Crystal & Symmetry & System & Method & Result \\
\hline
PtPd6Au2 & C2/m & (100) surface, 8.3 Å film & PBEsol & work function 5.13 eV \\
(0 0 1) Zn$_2$CuP$_2$O$_8$ surface & P-1, no. 2 & 12.3 Å thick film & HSE06 & calculated VBM–CBM gap 3.82 eV \\
(1 0 0) ordered Cd$_{0.2}$Zn$_{0.8}$Se$_{0.2}$Te$_{0.8}$ surface & Imm2, no. 44 & 4.3 Å thick film & r2SCAN & E$_{surf}$ 0.26 J/m² \\
ZnMnBaF$_6$ & P312, no. 149 & neutral interstitial xenon, calculated in a cell of 27 atoms & SCAN & total spin magnetic moment of the cell 15 μ_B; maximum site-projected spin moment 4.596 μ_B \\